| crystal | case | method | remark | electronic contribution to the permittivity along a | ε∞ (E ∥ b) | optical permittivity ε∞ along c |
|---|---|---|---|---|---|---|
| rutile TiO2 with 1 Mg for Ti and 2 interstitial H in 16 formula units | lowest arrangement found, stress-free, space group P-1, the ideal rutile cell's axes a ≤ b | PBEsol on r2SCAN+rVV10 geometries | this method missed its lab check; the rutile cell can't hold a distortion that may lower it | 6.61 | 6.70 | 7.96 |